First-principles data

ωB97M-V//ωB97X-D3(BJ) predicts that the gas-phase dissociative ionization e⁻ + MoHF3 → MoF3 + H⁺ + 2 e⁻ (remark: not checked against measurements) has a thermochemical onset at 0 K of 15.89 eV.
ωB97M-V//ωB97X-D3(BJ) predicts that the dissociative (e,2e) reaction of gas-phase SiCl yielding Si⁺ and atomic Cl (remark: not checked against measurements) has a thermochemical onset at 0 K of 12.36 eV.
r2SCAN-D4//ωB97X-D3(BJ) gives dissociative electron attachment to gas-phase CF2CFCF2 yielding CF2CFCF⁻ + F (parent molecule: pentafluoroallyl radical) (remark: not checked against measurements) a thermochemical onset at 0 K of 2.98 eV.
PBE0-D3(BJ)//ωB97X-D3(BJ) predicts that the gas-phase EI fragmentation pathway WCl3Br2 + e⁻ → WCl2Br2 + Cl⁺ + 2e⁻ (remark: not checked against measurements) has a thermochemical onset at 0 K of 15.71 eV.
PBE0-D3(BJ)//ωB97X-D3(BJ) gives the polar dissociation of an isolated WF2Cl3 molecule to WF2Cl2⁺ and Cl⁻ by electron impact (remark: not checked against measurements) a thermochemical onset at 0 K of 8.04 eV.
ωB97M-V//ωB97X-D3(BJ) predicts that the gas-phase dissociative electron attachment e⁻ + WOCl4(SMe2) → WOCl3(SMe2) + Cl⁻ (remark: not checked against measurements) has a thermochemical onset at 0 K of -1.35 eV.
B2GP-PLYP-D3(BJ)//ωB97X-D3(BJ) gives electron attachment to an isolated CF3CH2CF3 molecule with dissociation into neutral CF3CH2 and the CF3⁻ anion (parent molecule: 1,1,1,3,3,3-hexafluoropropane) (remark: not checked against measurements) a thermochemical onset at 0 K of 2.41 eV.
ωB97M-V//ωB97X-D3(BJ) predicts that the gas-phase dissociative ionization e⁻ + In(C5Me5)Me2 → InMe2 + C5Me5⁺ + 2 e⁻ (remark: not checked against measurements) has a thermochemical onset at 0 K of 9.14 eV.
r2SCAN-D4//ωB97X-D3(BJ) gives the gas-phase ion-pair formation e⁻ + AlMe2(NEtMe) → AlMe(NEtMe)⁺ + CH3⁻ + e⁻ (remark: not checked against measurements) a thermochemical onset at 0 K of 9.37 eV.
B2GP-PLYP-D3(BJ)//ωB97X-D3(BJ) predicts that the fragmentation of an isolated Zn(NH2)2 molecule into Zn(NH2)⁻ and NH2 upon electron attachment (remark: not checked against measurements) has a thermochemical onset at 0 K of 2.43 eV.
r2SCAN-D4//ωB97X-D3(BJ) gives the gas-phase ion-pair formation e⁻ + BMe2Et → BMeEt⁺ + CH3⁻ + e⁻ (remark: not checked against measurements) a thermochemical onset at 0 K of 10.23 eV.
ωB97M-V//ωB97X-D3(BJ) gives dissociative electron attachment to gas-phase MoHF5 yielding MoF5⁻ + H (remark: not checked against measurements) a thermochemical onset at 0 K of -2.29 eV.
r2SCAN-D4//ωB97X-D3(BJ) gives dissociative electron attachment to gas-phase SeI2 yielding SeI⁻ + I (remark: not checked against measurements) a thermochemical onset at 0 K of -0.84 eV.
CCSD(T)//ωB97X-D3(BJ) predicts that the dissociative (e,2e) reaction of gas-phase RuCl yielding Ru⁺ and atomic Cl (remark: not checked against measurements; an atom's spin-orbit lowering may be too small) has a thermochemical onset at 0 K of 10.85 eV.
r2SCAN-D4//ωB97X-D3(BJ) gives the gas-phase dissociative ionization e⁻ + Zn(dmae)2 → Zn(dmae) + dmae⁺ (rearranged) + 2 e⁻ (dmae: 2-dimethylaminoethoxo) (remark: not checked against measurements) a thermochemical onset at 0 K of 9.08 eV.
r2SCAN-D4//ωB97X-D3(BJ) gives dissociative electron attachment to gas-phase GeClBr2 yielding GeBr2⁻ + Cl (remark: not checked against measurements) a thermochemical onset at 0 K of 0.52 eV.
ωB97M-V//ωB97X-D3(BJ) predicts that the gas-phase ion-pair formation e⁻ + ReO3(NH2) → ReO3⁻ + NH2⁺ + e⁻ (remark: not checked against measurements) has a thermochemical onset at 0 K of 11.43 eV.
PBE0-D3(BJ)//ωB97X-D3(BJ) gives the reaction ZrF4(PH3)(g) + e⁻ → ZrF4⁺(g) + PH3(g) + 2e⁻ (remark: not checked against measurements) a thermochemical onset at 0 K of 14.02 eV.
ωB97M-V//ωB97X-D3(BJ) gives the gas-phase dissociative electron attachment e⁻ + ZrCl2(OiPr) → ZrCl(OiPr) + Cl⁻ (remark: not checked against measurements; a ground state's spin is unsure) a thermochemical onset at 0 K of 1.85 eV.
ωB97M-V//ωB97X-D3(BJ) predicts that the gas-phase dissociative ionization e⁻ + Si(OH)4 → Si(OH)3 + OH⁺ + 2 e⁻ (remark: not checked against measurements) has a thermochemical onset at 0 K of 18.88 eV.
B2GP-PLYP-D3(BJ)//ωB97X-D3(BJ) gives the gas-phase dissociative electron attachment e⁻ + Ir(EtCp)(C2H4) → Ir(EtCp)⁻ + C2H4 (remark: not checked against measurements) a thermochemical onset at 0 K of 2.13 eV.
r2SCAN-D4//ωB97X-D3(BJ) gives the gas-phase dissociative ionization e⁻ + RhCp(CO)(py) → RhCp(CO) + pyridine⁺ + 2 e⁻ (py: pyridine) (remark: not checked against measurements; a ground state's spin is unsure) a thermochemical onset at 0 K of 10.45 eV.
r2SCAN-D4//ωB97X-D3(BJ) predicts that the gas-phase dissociative electron attachment e⁻ + Mo(allyl)2 → Mo(allyl) + allyl⁻ (remark: not checked against measurements; a ground state's spin is unsure) has a thermochemical onset at 0 K of 2.70 eV.
B2GP-PLYP-D3(BJ)//ωB97X-D3(BJ) predicts that the S⁻ + Se channel in DEA to gaseous SeS (remark: not checked against measurements) has a thermochemical onset at 0 K of 1.77 eV.
PBE0-D3(BJ)//ωB97X-D3(BJ) predicts that the polar dissociation of an isolated SbCl2 molecule to SbCl⁺ and Cl⁻ by electron impact (remark: not checked against measurements) has a thermochemical onset at 0 K of 8.14 eV.
B2GP-PLYP-D3(BJ)//ωB97X-D3(BJ) predicts that the gas-phase dissociative ionization e⁻ + AgCl(N2) → AgCl⁺ + N2 + 2 e⁻ (remark: not checked against measurements) has a thermochemical onset at 0 K of 10.43 eV.
B2GP-PLYP-D3(BJ)//ωB97X-D3(BJ) predicts that the gas-phase dissociative electron attachment e⁻ + n-C3F7I → CF3CFCF2I + F⁻ (parent molecule: heptafluoro-1-iodopropane) (remark: not checked against measurements) has a thermochemical onset at 0 K of 1.43 eV.
B2GP-PLYP-D3(BJ)//ωB97X-D3(BJ) predicts that the polar dissociation of an isolated ZrCl3(NH2) molecule to ZrCl2(NH2)⁺ and Cl⁻ by electron impact (remark: not checked against measurements) has a thermochemical onset at 0 K of 8.61 eV.
r2SCAN-D4//ωB97X-D3(BJ) gives the gas-phase dissociative ionization e⁻ + Mo(NtBu)(NH2) → Mo(NtBu)⁺ + NH2 + 2 e⁻ (remark: not checked against measurements) a thermochemical onset at 0 K of 9.81 eV.
CCSD(T)//ωB97X-D3(BJ) gives the gas-phase dissociative electron attachment e⁻ + SeH(OMe) → SeH + OCH3⁻ (remark: not checked against measurements) a thermochemical onset at 0 K of 0.64 eV.
B2GP-PLYP-D3(BJ)//ωB97X-D3(BJ) predicts that the gas-phase dissociative ionization e⁻ + SnH3(OSiMe3) → SnH3 + OSiMe3⁺ (rearranged) + 2 e⁻ (remark: not checked against measurements) has a thermochemical onset at 0 K of 10.06 eV.
B2GP-PLYP-D3(BJ)//ωB97X-D3(BJ) gives the gas-phase EI fragmentation pathway MoOBr2 + e⁻ → MoBr2 + O⁺ + 2e⁻ (remark: not checked against measurements) a thermochemical onset at 0 K of 20.54 eV.